Relaxed structures from a DFT study of C on Si's site near the interface of SiO2 on 4H-SiC(11-20)

They can include metastable forms and reference structures, such as a clean host or a free molecule. Learned potentials proposed many of the starting structures, and made any amorphous part.

A periodic cell (C81H4O57Si105, charge -2), relaxed in r2SCAN:
247
Lattice="10.6618 0 0 0 10.0772 0 0.455 0.5969 26.1351" pbc="T T T"
C 8.1 2.117 0.523
Si 2.801 0.156 0.627
C 2.817 2.08 0.588
C 6.415 9.522 0.616
Si 8.117 0.213 0.719
Si 4.567 5.189 0.727
C 4.548 7.079 0.657
C 10.046 7.224 0.739
Si 6.34 7.625 0.667
Si 1.012 2.634 0.771
Si 6.326 2.726 0.775
C 0.928 4.531 0.781
C 6.334 4.599 0.82
Si 9.916 5.353 0.797
C 1.082 9.515 0.757
Si 1.172 7.67 0.892
Si 9.016 2.731 2.149
Si 0.123 0.171 2.231
Si 5.445 0.15 2.17
Si 3.692 2.669 2.194
C 3.681 4.553 2.242
C 7.267 7.109 2.221
Si 9.044 7.772 2.242
C 3.672 9.617 2.194
C 9.011 9.659 2.228
C 5.458 2.039 2.257
C 0.115 2.055 2.259
C 9.024 4.622 2.276
Si 1.907 5.162 2.298
Si 7.245 5.224 2.32
Si 3.716 7.712 2.257
C 1.979 7.033 2.37
C 2.79 2.059 3.739
C 8.13 2.088 3.72
C 6.354 9.616 3.724
Si 2.798 0.166 3.758
Si 8.126 0.195 3.769
Si 1.008 2.679 3.803
Si 6.348 2.682 3.794
C 1.014 4.561 3.821
C 6.347 4.572 3.818
Si 4.575 5.198 3.796
Si 9.907 5.212 3.826
C 4.609 7.099 3.774
C 9.912 7.115 3.784
Si 1.034 7.718 3.833
Si 6.377 7.732 3.776
C 1.025 9.608 3.762
Si 0.13 0.166 5.32
Si 5.462 0.166 5.298
C 0.126 2.057 5.322
C 5.461 2.059 5.316
Si 3.682 2.682 5.306
Si 9.014 2.693 5.309
C 3.686 4.572 5.322
C 9.018 4.58 5.346
C 1.919 7.096 5.347
C 7.251 7.103 5.311
Si 3.697 7.722 5.322
Si 9.023 7.731 5.333
C 3.686 9.611 5.291
C 9.01 9.623 5.299
Si 1.909 5.2 5.356
Si 7.241 5.206 5.356
C 2.792 2.059 6.833
C 8.125 2.066 6.836
C 4.584 7.098 6.843
C 1.018 9.611 6.847
C 6.349 9.614 6.831
Si 2.795 0.164 6.85
Si 8.127 0.172 6.857
Si 1.012 2.683 6.876
Si 6.349 2.685 6.872
C 1.022 4.57 6.877
C 6.354 4.574 6.875
Si 4.58 5.203 6.875
Si 9.907 5.206 6.904
C 9.911 7.102 6.858
Si 1.026 7.722 6.884
Si 6.359 7.725 6.861
C 5.458 2.062 8.395
C 10.783 2.059 8.396
Si 3.682 2.682 8.392
Si 9.007 2.689 8.412
C 3.694 4.57 8.4
C 9.021 4.577 8.436
Si 1.913 5.202 8.427
Si 7.248 5.205 8.43
C 1.918 7.095 8.397
C 7.247 7.1 8.384
Si 3.691 7.719 8.392
Si 9.025 7.724 8.417
C 3.682 9.608 8.375
C 9.009 9.613 8.378
Si 5.458 10.244 8.393
Si 10.784 10.243 8.405
C 2.785 2.052 9.898
C 8.117 2.063 9.918
C 1.023 4.566 9.941
C 4.587 7.093 9.904
C 9.92 7.102 9.929
Si 1.021 7.72 9.946
Si 6.367 7.722 9.937
C 1.011 9.604 9.923
C 6.339 9.613 9.917
Si 2.781 10.237 9.929
Si 8.117 10.257 9.93
Si 1.008 2.675 9.959
Si 6.355 2.686 9.958
C 6.375 4.575 9.961
Si 4.579 5.2 9.962
Si 9.92 5.21 10.015
C 7.281 7.104 11.444
Si 3.68 7.707 11.438
C 8.989 9.629 11.436
C 10.786 2.029 11.47
C 5.431 2.067 11.48
Si 3.648 2.679 11.451
Si 9.038 2.686 11.508
C 3.649 4.562 11.477
Si 1.847 5.209 11.515
Si 7.323 5.207 11.505
C 1.913 7.102 11.459
Si 9.075 7.725 11.521
C 3.669 9.598 11.454
Si 10.772 10.237 11.479
Si 5.431 10.251 11.463
C 9.117 4.548 11.586
C 2.712 2.037 12.907
C 4.64 7.032 12.894
Si 6.379 7.737 12.948
C 8.064 2.024 12.969
Si 6.337 2.682 13.041
C 9.927 4.409 12.961
C 0.892 4.588 13.022
C 6.37 4.566 13.001
Si 4.587 5.158 12.997
C 9.942 7.261 13.009
Si 0.999 7.745 13.006
C 1.008 9.636 13.013
C 6.293 9.625 12.986
Si 2.751 10.245 12.995
Si 8.081 10.226 12.988
Si 0.931 2.723 13.056
Si 9.04 2.759 14.335
C 9.125 4.616 14.302
Si 3.541 2.598 14.42
Si 7.349 5.303 14.418
Si 3.839 7.666 14.39
Si 1.911 5.324 14.534
C 2.06 7.201 14.513
C 7.258 7.164 14.483
Si 9.032 7.727 14.476
C 3.715 9.511 14.48
C 8.952 9.591 14.5
Si 10.679 10.209 14.516
C 5.336 2.038 14.564
C 10.736 2.003 14.62
C 3.696 4.502 14.562
Si 5.438 10.218 14.578
H 8.47 10.032 15.378
H 2.851 2.092 15.622
O 4.754 7.24 15.729
O 6.488 4.967 15.79
O 0.95 5.06 15.817
Si 10.005 5.345 15.778
O 9.685 6.95 15.837
O 3.046 9.459 15.809
O 6.178 9.454 15.845
O 8.419 2.361 15.872
O 5.433 2.693 15.887
Si 5.009 4.301 15.935
Si 6.294 7.804 15.936
Si 1.764 8.385 15.926
O 0.543 9.441 15.872
O 0.316 2.392 16.047
Si 9.607 2.847 16.864
O 9.514 4.473 17.085
O 1.671 7.591 17.336
O 4.429 4.653 17.408
O 6.917 7.472 17.422
O 9.55 2.176 18.318
Si 1.739 7.78 18.918
Si 7.168 8.112 18.885
Si 4.588 4.29 18.952
O 8.61 8.87 18.963
O 3.313 8.034 19.226
O 5.873 9.057 19.162
O 4.006 2.83 19.267
O 0.643 8.904 19.349
O 6.144 4.301 19.377
O 3.727 10.441 19.605
O 1.417 6.463 19.825
Si 4.414 9.027 19.843
Si 9.298 2.143 19.889
O 3.786 5.325 19.886
Si 9.845 9.223 19.968
O 7.21 7.079 20.133
Si 3.313 1.757 20.217
O 1.719 1.992 20.237
O 7.758 2.425 20.269
O 9.724 0.686 20.399
O 10.178 3.221 20.72
Si 6.875 3.698 20.686
Si 2.494 5.702 20.77
Si 0.999 2.985 21.288
O 1.778 4.396 21.387
O 7.747 4.872 21.353
O 9.732 8.448 21.381
O 4.591 8.666 21.415
Si 7.189 6.364 21.578
O 3.727 1.79 21.781
O 5.79 3.292 21.795
O 3.034 6.607 22.012
O 5.674 6.382 22.166
Si 4.415 7.38 22.377
Si 4.99 2.217 22.67
O 8.129 7.018 22.722
O 1.015 2.314 22.778
Si 8.997 8.374 22.806
O 5.903 0.938 22.983
O 7.991 9.59 23.132
Si 7.19 0.672 23.924
O 8.08 2.033 23.932
O 4.404 7.896 23.907
O 10.04 3.778 24.05
O 10.136 8.292 23.962
O 4.509 2.878 24.051
Si 0.859 3.139 24.159
O 2.221 4.032 24.342
O 7.593 4.566 24.439
Si 8.645 3.308 24.756
Si 3.63 3.666 25.134
Si 3.961 8.349 25.383
Si 10.301 8.98 25.41
O 6.474 10.474 25.379
O 4.32 5.092 25.534
Si 7.765 5.795 25.515
O 7.446 7.418 25.465
O 0.967 9.955 25.527
O 3.869 9.989 25.482
O 9.148 10.116 25.528
O 0.762 2.453 25.627
H 6.016 2.891 25.74
O 9.376 5.65 25.689
O 2.47 7.744 25.703
H 1.908 5.529 26.047

A periodic cell (C81H4O57Si105, charge -1, net moment 1 μB), relaxed in r2SCAN:
247
Lattice="10.6618 0 0 0 10.0772 0 0.455 0.5969 26.1351" pbc="T T T"
C 8.111 2.118 0.519
Si 2.812 0.158 0.614
C 2.837 2.082 0.576
C 6.426 9.524 0.612
Si 8.127 0.215 0.71
Si 4.58 5.194 0.717
C 4.559 7.083 0.653
C 10.056 7.226 0.734
Si 6.351 7.628 0.659
C 1.091 9.518 0.746
Si 1.031 2.639 0.765
Si 6.338 2.729 0.767
C 0.942 4.535 0.771
C 6.346 4.601 0.811
Si 9.928 5.356 0.781
Si 1.181 7.674 0.882
Si 9.03 2.735 2.137
Si 0.134 0.177 2.219
Si 5.456 0.156 2.161
Si 3.707 2.674 2.182
C 3.694 4.558 2.235
C 7.278 7.114 2.216
Si 3.727 7.718 2.247
Si 9.054 7.777 2.23
C 3.682 9.623 2.188
C 9.022 9.664 2.223
C 5.471 2.044 2.255
C 0.13 2.061 2.256
C 9.036 4.626 2.264
Si 1.92 5.168 2.284
Si 7.258 5.229 2.307
C 1.99 7.039 2.364
Si 2.809 0.174 3.746
C 2.803 2.066 3.734
C 8.143 2.095 3.718
C 6.365 9.623 3.721
Si 8.136 0.202 3.758
Si 1.021 2.687 3.793
Si 6.36 2.689 3.785
C 1.027 4.569 3.81
C 6.36 4.58 3.812
Si 4.588 5.206 3.782
Si 9.919 5.219 3.807
C 4.62 7.106 3.769
C 9.923 7.122 3.776
Si 1.045 7.726 3.82
Si 6.388 7.738 3.765
C 1.035 9.616 3.756
Si 0.142 0.176 5.307
Si 5.473 0.175 5.288
C 0.138 2.066 5.32
C 5.474 2.068 5.315
Si 3.694 2.691 5.294
Si 9.025 2.702 5.299
C 3.699 4.581 5.314
C 9.03 4.588 5.331
Si 1.924 5.21 5.336
Si 7.254 5.215 5.343
C 1.931 7.106 5.339
C 7.262 7.112 5.307
Si 3.709 7.731 5.309
Si 9.033 7.742 5.315
C 3.697 9.62 5.286
C 9.021 9.634 5.295
Si 2.808 0.175 6.838
Si 8.135 0.184 6.844
C 2.805 2.071 6.83
C 8.135 2.077 6.841
C 4.595 7.108 6.837
C 9.923 7.116 6.845
Si 6.369 7.736 6.849
C 1.029 9.624 6.843
C 6.359 9.625 6.83
Si 1.026 2.694 6.864
Si 6.359 2.697 6.864
C 1.037 4.582 6.861
C 6.368 4.586 6.873
Si 4.594 5.213 6.859
Si 9.922 5.218 6.871
Si 1.039 7.735 6.867
C 5.472 2.075 8.4
C 10.792 2.072 8.397
Si 3.692 2.694 8.382
Si 9.02 2.704 8.404
C 3.714 4.583 8.392
C 9.034 4.588 8.402
Si 1.933 5.212 8.399
Si 7.263 5.216 8.419
C 1.931 7.11 8.389
C 7.259 7.113 8.38
Si 3.706 7.731 8.379
Si 9.032 7.742 8.385
C 3.693 9.621 8.373
C 9.017 9.634 8.378
Si 5.47 10.256 8.386
Si 10.794 10.259 8.389
C 2.786 2.063 9.895
Si 1.012 2.695 9.949
C 1.042 4.577 9.911
Si 4.609 5.21 9.947
Si 9.942 5.225 9.946
C 4.604 7.106 9.899
C 9.931 7.113 9.895
Si 1.037 7.74 9.925
Si 6.377 7.733 9.926
C 1.015 9.63 9.921
C 6.354 9.628 9.921
Si 2.792 10.25 9.917
Si 8.133 10.263 9.935
C 8.136 2.1 9.957
Si 6.356 2.701 9.962
C 6.405 4.588 9.972
Si 3.653 2.687 11.438
Si 1.907 5.222 11.45
C 1.943 7.11 11.433
Si 3.706 7.72 11.429
Si 9.061 7.707 11.447
C 5.432 2.068 11.484
C 10.762 2.075 11.499
Si 9.021 2.738 11.534
C 3.682 4.566 11.453
Si 7.313 5.218 11.547
C 7.28 7.111 11.452
C 3.672 9.613 11.453
C 9.009 9.602 11.451
Si 5.438 10.257 11.465
Si 10.772 10.256 11.473
C 9.172 4.67 11.581
C 10.174 5.37 12.597
C 2.678 2.058 12.899
C 9.995 6.895 12.913
C 4.633 7.035 12.902
C 8.068 2.02 13.021
Si 6.319 2.686 13.05
C 6.344 4.561 13.039
C 0.899 4.702 12.954
Si 4.57 5.155 13.005
Si 1.063 7.713 12.984
Si 6.375 7.726 12.971
C 0.977 9.593 12.996
C 6.289 9.621 12.993
Si 2.732 10.241 12.983
Si 8.077 10.199 12.989
Si 0.939 2.765 13.058
Si 3.516 2.594 14.423
Si 3.827 7.682 14.396
C 9.005 9.432 14.402
Si 8.91 2.721 14.512
Si 1.876 5.333 14.549
C 7.24 7.125 14.504
C 2.042 7.207 14.526
Si 9.034 7.541 14.472
C 3.691 9.528 14.472
Si 10.666 10.193 14.497
C 5.311 2.047 14.56
C 10.679 2.016 14.577
C 3.624 4.498 14.551
C 8.863 4.51 14.645
Si 7.247 5.246 14.56
Si 5.426 10.224 14.584
H 8.506 9.738 15.332
H 2.834 2.07 15.62
O 4.722 7.295 15.74
O 0.893 5.011 15.785
O 3.022 9.481 15.796
O 6.184 9.461 15.833
O 5.416 2.734 15.86
O 6.256 5.104 15.883
Si 9.927 5.215 15.906
O 9.687 6.859 15.851
Si 1.745 8.406 15.948
O 0.527 9.468 15.87
O 8.488 2.158 16.043
O 0.36 2.375 15.981
Si 4.863 4.309 15.977
Si 6.28 7.806 15.959
Si 9.722 2.723 16.963
O 9.664 4.334 17.289
O 1.64 7.615 17.349
O 4.217 4.582 17.431
O 6.905 7.496 17.438
O 9.783 1.977 18.375
Si 1.707 7.787 18.944
Si 7.132 8.141 18.91
Si 4.5 4.247 18.972
O 8.584 8.877 18.983
O 5.825 9.084 19.148
O 3.296 7.989 19.23
O 4.047 2.744 19.283
O 6.07 4.351 19.329
O 0.615 8.921 19.367
O 3.615 10.385 19.663
O 1.364 6.473 19.843
Si 9.315 2.087 19.905
O 3.677 5.235 19.929
Si 4.378 9.004 19.857
Si 9.813 9.202 20.01
O 7.759 2.473 20.058
O 7.15 7.112 20.157
Si 3.287 1.734 20.253
O 1.708 2.047 20.252
O 9.638 0.641 20.522
Si 6.865 3.702 20.584
O 10.128 3.179 20.774
Si 2.415 5.698 20.811
Si 0.96 2.989 21.329
O 7.727 4.869 21.283
O 9.712 8.367 21.387
O 4.598 8.627 21.415
O 1.662 4.434 21.464
Si 7.153 6.343 21.576
O 5.831 3.222 21.712
O 3.717 1.788 21.81
O 2.998 6.612 22.024
O 5.637 6.324 22.166
Si 4.4 7.349 22.382
Si 5.015 2.215 22.65
O 8.085 6.985 22.737
O 1.015 2.28 22.799
Si 8.975 8.332 22.815
O 5.905 0.925 22.985
O 7.988 9.566 23.134
Si 7.197 0.659 23.919
O 8.087 2.021 23.926
O 4.414 7.879 23.907
O 4.564 2.927 24.02
O 10.123 8.264 23.966
O 10.053 3.771 24.053
Si 0.869 3.124 24.166
O 2.237 4.011 24.338
O 7.602 4.559 24.432
Si 8.653 3.3 24.744
Si 3.656 3.667 25.115
Si 3.971 8.347 25.375
Si 10.306 8.975 25.4
O 6.481 10.473 25.379
O 4.326 5.099 25.529
Si 7.776 5.795 25.501
O 7.457 7.419 25.463
O 0.975 9.95 25.516
O 3.879 9.988 25.473
O 9.157 10.114 25.522
O 0.769 2.448 25.638
H 6.024 2.887 25.738
O 9.386 5.654 25.677
O 2.481 7.742 25.699
H 1.922 5.529 26.036

A periodic cell (C81H4O57Si105, charge -1, net moment 1 μB), relaxed in r2SCAN:
247
Lattice="10.6618 0 0 0 10.0772 0 0.455 0.5969 26.1351" pbc="T T T"
C 8.1 2.118 0.524
Si 2.801 0.158 0.624
C 2.819 2.081 0.587
C 6.415 9.522 0.615
Si 8.117 0.214 0.716
Si 4.568 5.19 0.724
C 4.548 7.08 0.658
C 10.046 7.224 0.739
Si 6.341 7.626 0.665
Si 1.014 2.635 0.77
Si 6.326 2.727 0.773
C 0.929 4.532 0.781
C 6.334 4.599 0.819
Si 9.917 5.354 0.793
C 1.083 9.515 0.757
Si 1.172 7.671 0.889
Si 9.017 2.731 2.145
Si 0.123 0.172 2.228
Si 5.445 0.151 2.167
Si 3.693 2.67 2.191
C 3.682 4.554 2.242
C 7.266 7.11 2.222
Si 9.044 7.772 2.239
C 3.671 9.618 2.195
C 9.01 9.66 2.229
C 5.458 2.04 2.259
C 0.116 2.056 2.261
C 9.024 4.623 2.276
Si 1.907 5.163 2.295
Si 7.245 5.225 2.316
Si 3.716 7.714 2.254
C 1.979 7.034 2.371
C 2.791 2.06 3.741
C 8.131 2.089 3.722
C 6.354 9.617 3.725
Si 2.798 0.167 3.754
Si 8.125 0.195 3.765
Si 1.009 2.68 3.8
Si 6.348 2.683 3.79
C 1.014 4.562 3.822
C 6.347 4.573 3.819
Si 4.575 5.2 3.792
Si 9.907 5.213 3.822
C 4.608 7.1 3.776
C 9.912 7.115 3.786
Si 1.033 7.719 3.829
Si 6.377 7.732 3.772
C 1.024 9.609 3.764
Si 0.13 0.167 5.316
Si 5.461 0.166 5.293
C 0.126 2.058 5.325
C 5.461 2.06 5.318
Si 3.682 2.682 5.301
Si 9.014 2.693 5.303
C 3.686 4.573 5.324
C 9.018 4.581 5.348
C 1.919 7.098 5.349
C 7.25 7.104 5.312
Si 3.697 7.723 5.317
Si 9.022 7.732 5.328
C 3.685 9.612 5.293
C 9.01 9.624 5.301
Si 1.909 5.202 5.351
Si 7.241 5.207 5.351
Si 2.795 0.165 6.846
C 2.792 2.06 6.836
C 8.124 2.067 6.839
C 4.583 7.099 6.845
C 6.348 9.615 6.833
Si 8.125 0.171 6.851
Si 1.013 2.684 6.872
Si 6.347 2.686 6.866
C 1.022 4.572 6.879
C 6.354 4.575 6.877
Si 4.579 5.204 6.87
Si 9.908 5.208 6.897
C 9.91 7.104 6.86
Si 1.026 7.724 6.88
Si 6.358 7.726 6.855
C 1.017 9.613 6.85
C 5.456 2.062 8.397
C 10.783 2.06 8.403
Si 3.679 2.682 8.387
Si 9.009 2.691 8.4
C 3.695 4.571 8.402
C 9.019 4.578 8.439
Si 1.915 5.204 8.419
Si 7.246 5.207 8.422
C 1.917 7.098 8.401
C 7.246 7.101 8.385
Si 3.691 7.72 8.388
Si 9.024 7.724 8.409
C 3.681 9.609 8.378
C 9.008 9.614 8.381
Si 5.457 10.243 8.388
Si 10.784 10.243 8.4
C 2.782 2.052 9.904
C 8.113 2.066 9.918
C 1.025 4.567 9.939
C 4.587 7.094 9.906
C 9.919 7.101 9.93
Si 1.022 7.722 9.943
Si 6.366 7.721 9.931
C 1.008 9.611 9.93
C 6.339 9.613 9.92
Si 2.782 10.236 9.926
Si 8.117 10.249 9.926
Si 1.006 2.679 9.957
Si 6.344 2.687 9.951
C 6.377 4.574 9.964
Si 4.578 5.202 9.957
Si 9.926 5.211 9.999
Si 3.652 2.678 11.445
C 7.283 7.101 11.445
Si 3.684 7.705 11.437
C 8.991 9.627 11.442
C 10.772 2.048 11.495
C 5.431 2.064 11.482
Si 9.011 2.672 11.473
C 3.65 4.56 11.481
Si 1.854 5.209 11.502
Si 7.313 5.207 11.504
C 1.913 7.1 11.463
Si 9.07 7.726 11.506
C 3.668 9.597 11.458
Si 5.431 10.247 11.461
Si 10.771 10.24 11.481
C 9.135 4.557 11.61
C 2.723 2.035 12.915
C 9.939 4.759 12.95
C 4.641 7.031 12.897
Si 6.379 7.733 12.948
C 8.069 2.028 12.973
Si 6.328 2.681 13.038
C 0.867 4.591 13.018
C 6.369 4.562 13.003
Si 4.586 5.158 12.999
C 9.945 7.229 13.002
Si 1.013 7.741 13.007
C 1.003 9.63 13.015
C 6.294 9.624 12.988
Si 2.754 10.233 12.997
Si 8.078 10.217 12.987
Si 0.981 2.701 13.058
C 9.146 4.595 14.282
Si 3.552 2.594 14.435
Si 8.984 2.72 14.391
Si 7.339 5.299 14.421
Si 3.843 7.664 14.397
C 2.059 7.199 14.519
C 7.261 7.156 14.484
Si 9.03 7.715 14.477
C 3.714 9.509 14.485
C 8.957 9.578 14.493
Si 10.679 10.201 14.515
C 5.342 2.033 14.566
C 10.709 2.009 14.591
C 3.697 4.498 14.566
Si 1.924 5.325 14.552
Si 5.44 10.21 14.582
H 8.471 9.991 15.383
H 2.851 2.083 15.629
O 4.759 7.234 15.729
O 0.961 5.05 15.83
O 6.495 4.954 15.793
Si 10.017 5.327 15.792
O 9.692 6.928 15.819
O 6.186 9.447 15.841
O 3.049 9.455 15.814
O 8.403 2.369 15.911
O 5.431 2.689 15.885
Si 5.01 4.299 15.95
Si 6.298 7.797 15.949
Si 1.766 8.385 15.942
O 0.548 9.449 15.871
O 0.301 2.418 16.006
Si 9.623 2.845 16.891
O 9.514 4.468 17.093
O 1.658 7.587 17.341
O 4.424 4.653 17.409
O 6.931 7.46 17.421
O 9.596 2.155 18.323
Si 1.731 7.786 18.93
Si 7.17 8.103 18.894
Si 4.579 4.299 18.964
O 8.608 8.864 18.961
O 5.869 9.041 19.147
O 3.303 8.054 19.217
O 3.98 2.849 19.272
O 0.633 8.91 19.344
O 6.138 4.305 19.372
O 3.757 10.455 19.602
O 1.412 6.468 19.832
Si 4.416 9.029 19.844
Si 9.306 2.136 19.9
O 3.783 5.352 19.878
Si 9.837 9.215 19.976
O 7.211 7.07 20.136
Si 3.311 1.758 20.224
O 1.713 1.972 20.241
O 7.761 2.435 20.229
O 9.709 0.677 20.412
O 10.181 3.217 20.724
Si 6.875 3.696 20.677
Si 2.492 5.705 20.776
Si 1.005 2.976 21.292
O 1.79 4.385 21.375
O 7.747 4.865 21.351
O 9.727 8.433 21.381
O 4.593 8.659 21.41
Si 7.187 6.356 21.584
O 3.721 1.793 21.787
O 5.793 3.275 21.779
O 3.031 6.607 22.017
O 5.67 6.374 22.164
Si 4.416 7.376 22.379
Si 4.992 2.214 22.67
O 8.125 7.011 22.728
O 1.017 2.311 22.781
Si 8.994 8.367 22.81
O 5.899 0.931 22.983
O 7.991 9.587 23.129
Si 7.189 0.668 23.922
O 8.075 2.031 23.931
O 4.409 7.897 23.907
O 4.518 2.887 24.048
O 10.039 3.775 24.048
O 10.136 8.289 23.962
Si 0.858 3.137 24.161
O 2.221 4.03 24.342
O 7.591 4.565 24.438
Si 8.643 3.306 24.752
Si 3.632 3.667 25.13
Si 3.962 8.35 25.381
Si 10.302 8.98 25.408
O 6.473 10.471 25.379
O 4.318 5.094 25.534
Si 7.766 5.795 25.512
O 7.448 7.418 25.466
O 0.968 9.955 25.527
O 3.869 9.99 25.482
O 9.148 10.116 25.527
O 0.761 2.453 25.631
H 6.013 2.887 25.741
O 9.375 5.648 25.689
O 2.472 7.743 25.703
H 1.909 5.529 26.047

A periodic cell (C81H4O57Si105), relaxed in r2SCAN:
247
Lattice="10.6618 0 0 0 10.0772 0 0.455 0.5969 26.1351" pbc="T T T"
C 8.099 2.118 0.524
Si 2.8 0.159 0.62
C 2.816 2.082 0.586
C 6.413 9.523 0.613
Si 8.115 0.215 0.713
Si 4.566 5.191 0.72
C 4.546 7.08 0.657
C 10.045 7.225 0.739
Si 6.338 7.627 0.661
Si 1.012 2.635 0.765
Si 6.325 2.727 0.77
C 0.927 4.532 0.778
C 6.331 4.599 0.818
Si 9.916 5.355 0.788
C 1.081 9.516 0.755
Si 1.17 7.672 0.886
Si 9.016 2.732 2.14
Si 0.121 0.173 2.224
Si 5.444 0.153 2.162
Si 3.692 2.671 2.186
C 3.68 4.555 2.241
C 7.265 7.111 2.221
Si 3.714 7.715 2.249
Si 9.042 7.774 2.233
C 3.67 9.619 2.195
C 9.009 9.661 2.229
C 5.457 2.041 2.259
C 0.114 2.057 2.26
C 9.023 4.623 2.274
Si 1.906 5.164 2.289
Si 7.244 5.226 2.311
C 1.977 7.035 2.37
Si 2.797 0.168 3.749
C 2.79 2.061 3.742
C 8.13 2.09 3.725
C 6.353 9.618 3.726
Si 8.124 0.197 3.761
Si 1.008 2.681 3.795
Si 6.347 2.684 3.786
C 1.013 4.563 3.82
C 6.346 4.574 3.818
Si 4.574 5.201 3.785
Si 9.906 5.214 3.815
C 4.607 7.101 3.775
C 9.911 7.116 3.785
Si 1.032 7.72 3.823
Si 6.375 7.734 3.766
C 1.023 9.61 3.764
Si 0.13 0.168 5.31
Si 5.461 0.168 5.288
C 0.126 2.059 5.327
C 5.461 2.061 5.32
Si 3.682 2.683 5.296
Si 9.014 2.694 5.299
C 3.685 4.574 5.323
C 9.017 4.581 5.346
Si 1.91 5.203 5.342
Si 7.24 5.209 5.343
C 1.918 7.098 5.348
C 7.25 7.105 5.312
Si 3.696 7.724 5.31
Si 9.02 7.734 5.319
C 3.685 9.613 5.293
C 9.01 9.626 5.303
Si 2.796 0.166 6.84
Si 8.124 0.174 6.846
C 2.794 2.061 6.838
C 8.124 2.068 6.846
C 4.583 7.1 6.844
Si 6.357 7.727 6.846
C 6.349 9.616 6.835
Si 1.015 2.685 6.866
Si 6.347 2.687 6.862
C 1.022 4.573 6.877
C 6.354 4.576 6.877
Si 4.579 5.205 6.862
Si 9.908 5.209 6.885
C 9.91 7.106 6.857
Si 1.026 7.726 6.871
C 1.018 9.614 6.851
C 5.46 2.063 8.402
C 10.784 2.062 8.407
Si 3.68 2.682 8.383
Si 9.011 2.689 8.398
C 3.695 4.571 8.402
C 9.019 4.577 8.434
Si 1.917 5.203 8.409
Si 7.244 5.207 8.413
C 1.918 7.1 8.4
C 7.247 7.102 8.384
Si 3.693 7.722 8.379
Si 9.021 7.728 8.391
C 3.683 9.611 8.381
C 9.009 9.619 8.387
Si 5.459 10.245 8.383
Si 10.787 10.247 8.392
C 2.781 2.053 9.907
C 8.125 2.078 9.946
C 1.027 4.567 9.939
Si 4.578 5.201 9.949
C 4.587 7.095 9.906
C 9.924 7.1 9.915
Si 1.029 7.728 9.93
Si 6.362 7.725 9.918
C 1.009 9.617 9.931
C 6.343 9.617 9.925
Si 2.785 10.238 9.92
Si 8.126 10.24 9.935
Si 1.008 2.68 9.953
Si 6.342 2.685 9.953
C 6.375 4.573 9.962
Si 9.93 5.213 9.973
Si 3.647 2.674 11.445
C 7.271 7.098 11.443
Si 3.695 7.707 11.433
C 5.427 2.062 11.488
C 10.765 2.06 11.511
Si 9.018 2.715 11.488
C 3.658 4.557 11.482
Si 1.874 5.209 11.486
Si 7.288 5.208 11.498
C 1.923 7.096 11.453
Si 9.053 7.678 11.464
C 3.665 9.6 11.463
C 9.009 9.582 11.466
Si 5.431 10.248 11.462
Si 10.772 10.237 11.477
C 9.131 4.643 11.614
C 2.696 2.041 12.922
C 4.641 7.029 12.901
C 8.074 2.031 12.976
Si 6.322 2.677 13.04
C 6.368 4.558 13.01
C 0.884 4.67 13.031
Si 4.585 5.152 13.005
C 9.937 5.222 12.966
C 9.949 6.9 12.985
Si 1.051 7.68 13.008
Si 6.374 7.734 12.951
C 0.971 9.573 13.01
C 6.297 9.623 12.991
Si 2.736 10.219 12.997
Si 8.08 10.209 12.984
Si 0.969 2.74 13.062
C 9.157 4.67 14.283
Si 3.546 2.587 14.444
Si 8.993 2.765 14.366
Si 7.316 5.294 14.441
Si 3.848 7.667 14.402
C 8.995 9.5 14.435
C 7.255 7.146 14.489
C 2.065 7.195 14.533
Si 9.027 7.636 14.483
C 3.708 9.511 14.486
Si 10.684 10.192 14.51
C 5.338 2.029 14.566
C 10.697 2.01 14.58
C 3.701 4.492 14.575
Si 1.95 5.324 14.583
Si 5.438 10.211 14.583
H 8.492 9.817 15.358
H 2.845 2.077 15.637
O 4.761 7.239 15.73
O 6.484 4.95 15.811
Si 10.037 5.318 15.835
O 9.714 6.923 15.831
O 6.194 9.448 15.835
O 3.056 9.456 15.818
O 8.388 2.442 15.871
O 5.428 2.679 15.885
O 0.978 5.039 15.851
O 0.555 9.461 15.871
O 10.939 2.417 15.991
Si 5.002 4.286 15.972
Si 6.297 7.8 15.966
Si 1.771 8.393 15.963
Si 9.605 2.839 16.896
O 9.528 4.461 17.123
O 1.651 7.584 17.345
O 4.408 4.643 17.418
O 6.944 7.457 17.419
O 9.55 2.116 18.303
Si 1.73 7.787 18.942
Si 7.173 8.094 18.907
Si 4.57 4.297 18.981
O 8.611 8.855 18.958
O 5.868 9.027 19.138
O 3.3 8.065 19.205
O 3.956 2.855 19.283
O 0.63 8.91 19.34
O 6.133 4.295 19.367
O 3.778 10.461 19.602
O 1.412 6.468 19.836
Si 4.418 9.027 19.846
Si 9.292 2.123 19.895
O 3.785 5.366 19.881
Si 9.835 9.208 19.983
O 7.213 7.057 20.14
Si 3.305 1.75 20.235
O 1.706 1.948 20.242
O 7.75 2.426 20.227
O 9.704 0.671 20.411
O 10.182 3.214 20.685
Si 6.867 3.688 20.679
Si 2.489 5.7 20.783
Si 0.996 2.966 21.281
O 1.789 4.371 21.359
O 7.743 4.855 21.352
O 9.725 8.424 21.383
O 4.592 8.648 21.407
Si 7.185 6.345 21.593
O 3.71 1.785 21.798
O 5.778 3.268 21.773
O 3.025 6.601 22.024
O 5.667 6.365 22.166
Si 4.413 7.368 22.383
Si 4.986 2.207 22.674
O 8.124 7.003 22.732
O 0.996 2.311 22.773
Si 8.992 8.361 22.814
O 5.898 0.927 22.98
O 7.989 9.582 23.13
Si 7.187 0.665 23.92
O 8.073 2.029 23.93
O 4.41 7.895 23.907
O 10.035 3.778 24.048
O 10.136 8.285 23.963
O 4.522 2.883 24.052
Si 0.852 3.136 24.155
O 2.219 4.023 24.335
O 7.586 4.564 24.438
Si 8.639 3.306 24.748
Si 3.629 3.666 25.126
Si 3.96 8.351 25.378
Si 10.301 8.98 25.405
O 6.471 10.471 25.379
O 4.313 5.094 25.533
Si 7.763 5.795 25.508
O 7.445 7.419 25.465
O 0.968 9.954 25.527
O 3.869 9.99 25.481
O 9.148 10.116 25.527
O 0.757 2.452 25.628
H 6.01 2.884 25.742
O 9.372 5.649 25.687
O 2.471 7.742 25.703
H 1.907 5.528 26.043
